DFT results

BEEF-vdW gives Mo2Ir3Co3 (Pm) (+1.5% uniaxial strain along [100]) a magnetization M of 0.26 Bohr magnetons per atom.

rev-vdW-DF2 gives Pt<sub>3</sub>SSe<sub>5</sub> (P31m) (ε_[11-20] = +0.5%, uniaxial) a mean atomic volume of 20.3 Å^3/atom.

AM05 predicts that Al<sub>2</sub>Li<sub>5</sub> (C2/c) has a D(E) averaged from about 0.4 eV below to about 0.4 eV above E<sub>F</sub> of 0.330 states/eV per atom.

vdW-DF3-opt1 gives Au<sub>5</sub>NiSb (P4/mmm) (at the lattice parameters of Au<sub>5</sub>NiAs) a calculated bandgap energy of 0.00 eV.

PBEsol+D3(BJ) predicts that ClCs<sub>2</sub>N<sub>3</sub> (P4/mbm) has a mean atomic volume of 24.1 Å^3/atom.

HSE06 hybrid DFT predicts that Ba2NiAg3Si2 (P3m1) has a mean atomic volume of 24.1 Å^3/atom.

r2SCAN meta-GGA gives Sr2AgHgBi2 (P3m1) (-1.5% biaxial strain in the (0001) plane) a cell length a of 4.844 angstrom, a c of 18.46 angstrom, a calculated density of 7.983 g/cm3, an average nearest-neighbor distance of 3.066 angstrom, a shortest Ag nearest-neighbour distance of 2.797 angstrom and a maximum first-shell bond length around silver of 2.802 angstrom.

PET-OMAD-S (machine-learned potential) gives ordered Sn<sub>0.5</sub>Ge<sub>2.5</sub>N<sub>4</sub> (F-43m) an E<sub>f</sub> of -0.09 eV atom⁻¹.

PBEsol+DMFT predicts that AgCo<sub>9</sub>Sn<sub>2</sub> (P-3m1) has a largest local d moment surviving at long times in the paramagnet of 1.740 μ_B and a maximum equal-time d-shell moment of 1.912 μ_B.

r2SCAN+D3(BJ) predicts that S<sub>3</sub>Zr (Cmcm) (3 GPa) has a mean atomic volume of 19.9 Å^3/atom.

GW (G0W0@PBEsol) predicts that CoTi (Pm-3m) (ε_[111] = -1.2%, uniaxial) has a D(E) averaged from about 0.2 eV below to about 0.2 eV above E<sub>F</sub> of 0.673 states/eV per atom and a spin polarisation near the Fermi level of 64.91 %.

DFT (PBEsol) predicts that IrCu2Ni (I4/mmm) has a cell length a of 3.606 angstrom, a c of 7.326 angstrom, a calculated density of 13.18 g/cm3, an average nearest-neighbor distance of 2.550 angstrom, a shortest Cu nearest-neighbour distance of 2.550 angstrom and a maximum first-shell bond length around copper of 2.570 angstrom.

r2SCAN meta-GGA predicts that Cu<sub>8</sub>In<sub>5</sub>Ni (Amm2) has an E<sub>f</sub> of 0.05 eV atom⁻¹.

DFT (PBEsol) gives AlF<sub>6</sub>Na<sub>3</sub> (I4/mmm) a calculated direct band gap of 5.278 eV.

r2SCAN meta-GGA predicts that Au<sub>6</sub>Si (R-3) (remark: doubtful: it includes the strain energy of another functional's geometry) has an E<sub>f</sub> of 0.11 eV atom⁻¹.

evGW@r2SCAN gives CdPb<sub>3</sub>Se<sub>4</sub> (I4/mmm) (remark: doubtful) a 589 nm extinction coefficient of 1.027.

HSE12s predicts that GaIn<sub>3</sub>PSb<sub>3</sub> (Pm) (at the lattice parameters of In<sub>3</sub>GaAsSb<sub>3</sub>) has a calculated bandgap energy of 0.16 eV.

vdW-DF3-opt2 gives Ni<sub>4</sub>W (I4/m) a D(E) averaged from about 0.2 eV below to about 0.2 eV above E<sub>F</sub> of 0.923 states/eV per atom.

r2SCAN+rVV10 predicts that C<sub>3</sub>Ta<sub>2</sub>W<sub>2</sub> (C2/m) has a mean atomic volume of 11.7 Å^3/atom.

DFT (PBEsol) predicts that Ag<sub>2</sub>MgMoSe<sub>4</sub> (I-4) (remark: not the ground state) has a C<sub>44</sub> of 13.45 GPa, a maximum spin magnetic moment on a single atom of 1.270 μ_B, a Poisson's ratio ν<sub>H</sub> in the Hill approximation of 0.410, a polycrystalline longitudinal sound velocity of 3.638 km/s, a polycrystalline transverse sound velocity of 1.419 km/s and a Debye temperature (elastic) of 162.9 K.

r2SCAN meta-GGA gives C<sub>3</sub>NbSi<sub>2</sub> (P3m1) (6 GPa) a cell length a of 3.126 angstrom, a c of 15.98 angstrom, a calculated density of 4.546 g/cm3 and an average nearest-neighbor distance of 1.922 angstrom.

MACE-MPA-0 (machine-learned potential) gives Cu<sub>9</sub>Pd<sub>2</sub>Pt (I4/mmm) (I4/mmm-type order, 67% pairs of dissimilar atoms) an E<sub>f</sub> of -0.12 eV atom⁻¹.

MACE-MPA-0 (machine-learned potential) gives AgCuPS4 (I-4) a Hill-averaged shear modulus G<sub>H</sub> of 9.55 GPa, a VRH-averaged elastic modulus E of 25.85 GPa, a C<sub>11</sub> of 40.00 GPa, a C<sub>12</sub> of 20.78 GPa, a C<sub>13</sub> of 27.17 GPa and a C<sub>33</sub> of 33.85 GPa.

MACE-MPA-0 (machine-learned potential) predicts that BiLuO<sub>4</sub> (I4<sub>1</sub>/a) has a mean atomic volume of 13.0 Å^3/atom.

r2SCAN meta-GGA gives Ti6TeS (Amm2) (Amm2 order with 67% unlike pairs) an E − E(Amm2 order, 0% unlike pairs) of 6.651 meV atom⁻¹.

GW (G0W0@HSE06) gives MoSe<sub>6</sub>W<sub>2</sub> (P-6m2) ((0001)-plane biaxial strain: +1.5%) a calculated bandgap energy of 1.52 eV.

r2SCAN+D3(BJ) predicts that C<sub>22</sub>H<sub>25</sub>Br<sub>2</sub>NO<sub>2</sub>S<sub>2</sub>Ge (P-1) (remark: without LO-TO splitting) has a maximum zone-center phonon frequency (no LO-TO splitting) of 3210 1/cm.

rev-vdW-DF2 gives Hf<sub>2</sub>TaTe<sub>6</sub> (C2/m) an E<sub>f</sub> of -0.63 eV atom⁻¹.

r2SCAN meta-GGA predicts that LaY3Ge2Mo2O16 (C2) has a shortest Ge nearest-neighbour distance of 1.773 angstrom and a maximum first-shell bond length around germanium of 1.794 angstrom.

r2SCAN+D3(BJ)-ATM predicts that C13H10N4O5 (C2) (at 1 GPa) (remark: doubtful) has a hole effective mass (harmonic mean over directions) of 3.020 m_e.

DFT (PBEsol) predicts that N<sub>6</sub>Zn (C2) ((001)-plane biaxial strain: -1%) has a calculated bandgap energy of 3.32 eV.

r2SCAN+D3(BJ) predicts that IrLiS<sub>2</sub> (P-3m1) has an ε(0) of 14.1.